DFT results

DFT-PBEsol predicts that a single adatom of Co on the Ru(0001) substrate capped with one pseudomorphic Rh layer (remark: the same calculation in r2SCAN+rVV10 missed its lab check on metal adatoms; the added element's arrangement is assumed) has an E_ads (vs. isolated atom, negative = bound) of -4.326 eV. r2SCAN+rVV10 gives a single Cu adatom on Rh(110) (remark: this method missed its lab check on metal adatoms; the slab's magnetism may be an artefact) an E_ads (vs. isolated atom, negative = bound) of -4.076 eV. RPBE gives a single O atom adsorbed on W(110) (remark: not checked against measurements) an E_ads (vs. isolated atom, negative = bound) of -6.758 eV. RPBE gives a single Ir adatom on Mo(110) under 1.5% of biaxial tension (remark: the same calculation in r2SCAN+rVV10 missed its lab check on metal adatoms) an E_ads (vs. isolated atom, negative = bound) of -6.731 eV.